## Cl-terminated Si₀.₇₅Ge₀.₂₅(001)-(2×1), pseudomorphically strained to Si (−1.0%), reaction SiCl2(g) + Cl* → SiCl3* (insertion in a surface bond) at a surface Si atom, 2.36 nm² supercell
transition-state theory on r2SCAN+rVV10 results
remark: not checked against measurements; one random arrangement of the alloy
decadic logarithm of the rate per available site in 1/s, from the gas phase over the barrier, at 1 Torr and 400 °C: 0.4
decadic logarithm of the rate per available site in 1/s, from the gas phase over the barrier, at 1 Torr and 600 °C: 0.7
decadic logarithm of the rate per available site in 1/s, from the gas phase over the barrier, at 1 Torr and 800 °C: 0.9
decadic logarithm of the rate per available site in 1/s, from the gas phase over the barrier, at 1 Torr and 1000 °C: 1.0
log10[k(400 °C)/s⁻¹], starting from the adsorbed state: 9.4
log10[k(600 °C)/s⁻¹], starting from the adsorbed state: 9.9

## (001)Si/SiO₂ structure (model no. 4), Si dangling bond (backed by three Si, a centre of the Pb family) (charge -1; 1.1 Å into the Si from the interface; nearest its centre are Si at 0.0 Å, Si at 2.3 Å and Si at 2.3 Å) in a stack
PBEsol on HSE06 geometries results
remark: atoms' shifts narrowly missed their lab check; one small model of the interface
defect-induced initial-state ΔEB(Si 2p) for one atom at a distance of 4.0 Å from the defect center: -0.41 eV
defect-induced initial-state ΔEB(Si 2p) for one atom at a distance of 4.1 Å from the defect center: -0.43 eV

## atomic N adsorbed on fluorinated monoclinic ZrO2(-111), with 18.0 F per nm², adsorbate density 0.75 nm^-2
r2SCAN+rVV10 results
remark: distant slab atoms move, so it may depend on the cell's size; the surface is metastable, as it has a lower form; a bond of the surface opens
shortest adsorbate–surface N–Zr distance: 2.17 Å
shortest adsorbate–surface N–O distance: 1.34 Å

## Ru(0001) surface alloy with 25 at.% Mo in the outermost layer
DFT-PBEsol results
remark: the added element's arrangement is assumed
work function φ: 5.12 eV

## ZrSi2 (Cmcm), (110) surface, outer planes as cut: Si/Zr/Zr/Si at depths of 0.0/0.5/1.3/1.8 Å, axes: 3.7 × 14.8 × 3.7 Å
RPBE//rev-vdW-DF2 results
remark: not checked against measurements
E_surf (at mid-range chemical potentials): 1.91 J m⁻²

## cyclo[CH₂CH₂CH₂CH₂CH₂CH₂CH₂CH₂] ring adsorbed on Si-terminated PtSi(011) (b < a < c setting)
detailed balance with unit sticking on rev-vdW-DF2 results
remark: this method missed its lab check on binding energies
log10(k_des/s⁻¹) at 200 °C: 10.7
log10(k_des/s⁻¹) at 300 °C: 11.6
log10(k_des/s⁻¹) at 400 °C: 12.2

## amorphous oxide with a metal composition of In:Ga:Zn = 1:3:6, H atom (neighbours Zn at 1.71 Å (which has 3 O), In at 1.84 Å (5 O); nearest O at 2.43 and 2.69 Å) at interstitial H (charge -1; as H on metal; nearest metals Zn at 1.7 Å, In at 1.8 Å, In at 2.7 Å, Zn at 3.3 Å and In at 3.4 Å)
DFT (r2SCAN) results
remark: such values missed their lab check, which had only other elements; a learned potential made the glass; usually not the lowest form at this charge
²H QCC (C_Q): 0.073 MHz
EFG asymmetry parameter η: 0.17

## CrB-type NbB (Cmcm), (111) top surface, current in that plane and perpendicular to [10-1], single crystal with fully diffuse surfaces
r2SCAN + a Boltzmann size-effect model results
remark: not checked against measurements; its bulk resistivity comes from a calculation that missed its lab check
square-wire resistivity at 295 K and 5 nm linewidth: 33.0 μΩ·cm
square-wire resistivity at 295 K and 10 nm linewidth: 21.0 μΩ·cm
square-wire resistivity at 295 K and 20 nm linewidth: 14.8 μΩ·cm

## the reaction Hf(HN(CH3)2)N* → HfN* + HN(CH3)2* on Hf/N-terminated HfN(100)
harmonic transition-state theory on r2SCAN+rVV10//rev-vdW-DF2 results
remark: the same calculation in rev-vdW-DF2 missed its lab check on barriers; the program warned about an electronic state
log10 kf(200 °C) in s⁻¹: 4.4
log10 kf(300 °C) in s⁻¹: 5.8
log10 kf(400 °C) in s⁻¹: 6.8
log10 of the reverse rate coefficient in s⁻¹ per surface site at 300 °C, for unit coverages of the reacting species: 7.2

## Si(111), with one H on each top Si atom, etch step (*Si)SiHF2 + HF(g) → *SiH + SiHF3(g) (HF breaking the last Si-Si back bond), 1.15 nm² cell
r2SCAN+rVV10 results
Si-F separation at the saddle point (bond formed in the reaction): 1.91 Å
Si-H separation at the saddle point (bond formed in the reaction): 1.79 Å
r(F-H) at the TS, bond broken: 1.21 Å
Si-Si interatomic distance at the saddle point, a bond the reaction breaks: 2.61 Å
lower limit of the imaginary vibrational frequency at the transition state: 974 cm⁻¹

## W substituting for one Si atom at a depth of 3.3 Å in Ni/Si-terminated NiSi(010), shortest axis b, longest axis c
RPBE on rescaled rev-vdW-DF2 geometries results
remark: the same calculation in rev-vdW-DF2 missed its lab check on pure metals
formation energy of substitutional W on the Si site (referenced to the elemental solids): 2.32 eV
ΔE_seg (this site minus the equivalent site at 5.0 Å depth): -0.81 eV

## the aqueous cleavage of the Si-Ge bond of SiH2(OH)-Ge(SiH3)3 (a cluster model of SiGe) by HF, 3 further explicit waters, etchant at 1 mol/L, an alternative to the lowest path found, associative path
ωB97M-V/C-PCM//B3LYP-D4 results
remark: this method missed its lab check; the vibrations don't confirm a saddle; ωB97M-V's barriers for Ge and SiGe are far above those from measured etch rates
Gibbs free energy of activation ΔG‡ at 25 °C for the greatest climb from the reactants or any previously reached minimum: 71.0 kJ/mol

## gaseous nBu, name: butyl radical
ωB97M-V without VV10//ωB97X-D3(BJ) results
remark: not checked against measurements
static isotropic electronic polarizability α_iso: 7.98 Å³

## MgCuSn (F-43m)
r2SCAN+SOC results
remark: not checked against measurements
product of bulk resistivity and electron mean free path, ρ₀λ, for constant mean free path: 10.9 ×10⁻¹⁶ Ω m²

## bare Cu(100), reaction HfCl4 → HfCl3* + Cl*, 1.01 nm² cell, gas at 10 Pa
transition-state theory on rev-vdW-DF2//r2SCAN+rVV10 results
remark: this method missed its lab check on sticking probabilities; the product can fall back, so it assumes a further step that takes 1 s
log10 of the site-normalised net rate (s⁻¹) at 150 °C, parallel reactions not considered: -2.4
log10 of the site-normalised net rate (s⁻¹) at 250 °C, parallel reactions not considered: -4.2
log10 of the site-normalised net rate (s⁻¹) at 350 °C, parallel reactions not considered: -5.5
log10 of the site-normalised net rate (s⁻¹) at 450 °C, parallel reactions not considered: -6.3

## zinc-blende AlAs, interstitial H
hybrid DFT (HSE06) results
r_min(H–As), charge state q = +1: 1.52 Å